DFT results

| Formula | Case | Theory | Remark | Result |
|---|---|---|---|---|
| H-terminated Si(110) (one H per surface Si atom) | etch step H(g) → H (on the site's own Si), with the surface's Si-Si (the named bond) parted (the first reaction of H• near the Si-Si back bond of (*Si)(*SiH)SiH2; once the site has reacted with 1 H2), 1.25 nm² cell | r²SCAN+rVV10 | - | newly formed Si–H bond distance in the product state 1.48 Å |
| Si0.5Ge0.5(100)-(2×1), with one F on each dimer atom | etch step (*Ge)(*GeF)(*Si)SiF + H(g) → (*Ge)(*Si)SiHF + *GeF• (H• breaking the Si-Ge dimer bond, from the Si side), at a site where one Si atom starts bonded to F at 1.59, Si at 2.36, Ge at 2.39, Ge at 2.47 Å, 1.22 nm² cell | r²SCAN+rVV10 | one random arrangement of the alloy | d(Si–H) of the new bond in the product 1.48 Å |